First-principles data

With DFT-HSE06, we obtain for Al substituting for Pb in Na2CdPbO4 [P2/m] (1 in 4) (remark: doubtful) a computed widest band gap in the vicinity of the Fermi level of 1.306 eV.
With optB88-vdW, we obtain for Ta$_\text{Nb}$ (next to 3 Nb, 1 Ru and 12 V) in Nb3 Ru1 V8 [R3m] (with 16.7% tantalum) a mean density of states in a window of roughly ±0.4 eV centred on E$_{F}$ of 0.955 states/eV per atom.
With DFT-HSE06, we obtain for Pd1 Sc1 Y1 [P31m] a mean density of states in a window of roughly ±0.4 eV centred on E$_{F}$ of 0.815 states/eV per atom.
Calculations on Al2 As2 B2 P1 Sb1 [P1] with DFT-r2SCAN yield a volume per atom of 18.8 Å3/atom.
With BEEF-vdW, we obtain for Eu1 H6 Mg2 [P4/mmm] a maximum atom-resolved spin moment of 6.631 μB.
Calculations on Mo5 Ta1 [P-3m1] with DFT (LDA) yield a mean density of states in a window of roughly ±0.2 eV centred on E$_{F}$ of 0.543 states/eV per atom.
With optB88-vdW, we obtain for a two-dimensional crystal of Cu2 S5 Sb2 [C2/m] (2-layer stack) an electron work function of 6.02 eV.
Calculations on the (110) facet of Ge2 Se2 Sn1 Te1 [Cmc2$_{1}$] (film 5.7 angstroms in thickness) with TPSS yield a computed minimum direct band gap of 1.361 eV.
Calculations on a sheet of Sn2InSbSe5 [Cmc21] (1 layer) with HSE12s yield a computed minimum direct band gap of 1.660 eV.
Calculations on Li$_{4}$H$_{16}$AsP$_{3}$C$_{4}$O$_{12}$ [P1] with MACE-MPA-0+D3(BJ) (machine-learned potential) (remark: doubtful: the cell isn't fully relaxed) yield an E$_{mix}$ (ref. LiH$_{4}$PCO$_{3}$ and LiH$_{4}$AsCO$_{3}$, both P21/c) of 0.463 meV/atom.
With MACE-MPA-0 (machine-learned potential), we obtain for Cd6SSe2Te3 [Cm] a bulk modulus K of 37 GPa.
With WC, we obtain for As2 Co2 La1 [I4/mmm] a computed band-gap energy of 0.00 eV.
Calculations on the (0001) surface of MnAu3 [P63/mmc] (9.4 Å film) with DFT-HSE06 (remark: not the ground state; doubtful: it includes the strain energy of another functional's geometry) yield a specific surface energy of 0.87 J/m2.
With LC-ωPBE, we obtain for O5 Si1 Sr3 [P4/ncc] a computed widest band gap in the vicinity of the Fermi level of 11.06 eV and a computed energy of the lowest unoccupied state relative to the highest occupied state of 11.06 eV.
Calculations on the (0001) facet of Mg3 Sc3 Y1 [P6$_{3}$/m] (film 13.1 angstroms in thickness) with HSE03 yield a computed band-gap energy of 0.00 eV.
Calculations on ordered Mo$_{0.125}$W$_{0.875}$N [Imm2] with PET-OMat-S (machine-learned potential) yield an isotropic aggregate V$_{S}$ of 3.654 km s⁻¹ and a Debye temperature from elastic wave velocities of 557.1 K.